Calculated properties

Formula  System  Theory  Remark  Gallium-69 hyperfine parameter along the principal axis of weakest coupling [MHz]  Gallium-69 hyperfine parameter along the principal axis of second-strongest coupling [MHz]  Principal value of A(⁶⁹Ga) with the greatest magnitude [MHz]
alpha-gallium mononitride  defect pair of Sn substituting for Ga and Mn substituting for Ga, charge 0, spin 5/2, about C1 symmetry, nucleus: Ga with 4 N at 1.90 to 1.96 Å, 3.14 Å from the atom with the most spin  HSE  the isotropic part lacks core polarization  7.12  8.00  9.31
monoclinic gallium sesquioxide  defect pair of an O interstitial and Zr substituting for Ga, charge 0, spin 1/2, on the Ga site with 6 O at a mean 2.00 Å, about C1 symmetry, nucleus: Ga with 5 O at 1.86 to 2.00 Å, 2.0 Å from the atom with the most spin  HSE  this charge is never the stable one; the isotropic part lacks core polarization  -88.2  -91.2  -96.6
3C-gallium monophosphide  defect pair of a vacancy on the Ga sublattice and N substituting for P, charge -1, spin 1, about C3v symmetry, nucleus: Ga with 4 P at 2.34 to 2.37 Å, 2.34 Å from the atom with the most spin, mean of 3 alike  HSE  the isotropic part lacks core polarization  -21.5  -23.5  -24.7
zincblende gallium monoarsenide  defect pair of Te substituting for As and As on the Ga site, charge 0, spin 1/2, about C3v symmetry, nucleus: Ga with 4 As at 2.45 to 2.46 Å, 8.11 Å from the atom with the most spin, mean of 6 alike  HSE  the isotropic part lacks core polarization  50.2  50.4  53.4